Calculated properties

| crystal | system | method | remark | result |
|---|---|---|---|---|
| 2×1-reconstructed Si(100) with NH2 and H sharing each dimer and no alternation of the NH2 side along the row | reaction N-H* + Hf(NEtMe)4 → N-Hf(NEtMe)3* + HNEtMe (first ligand exchange), A = 1.18 nm² per surface cell | HSE06-D3(BJ)//r2SCAN+rVV10 | not checked against measurements | E_ads before reaction (negative = bound) -1.05 eV; reaction energy after desorption of the gaseous product, relative to the separated reactants -0.86 eV; reaction energy for the lowest-energy site found, between separated reactants and separated products -1.01 eV; reaction energy excluding product desorption (separated reactants to adsorbed products) -1.22 eV; product desorption energy 0.36 eV |
| low-cristobalite SiO2(101) carrying 4.9 single (Q³) SiOH groups per 100 Å² | reaction O-SiHCl2* + NH2 → O-SiCl2* + NH3 (hydrogen abstraction by a radical; following O-H* + SiHCl3 → O-SiHCl2* + HCl; the grafted Si is bonded to one O of the surface), in-plane supercell area of 1.63 nm² | rev-vdW-DF2//r2SCAN+rVV10 | not checked against measurements; no other adsorption site was searched | adsorption energy E_ads of the reactant (negative = exothermic) -0.06 eV |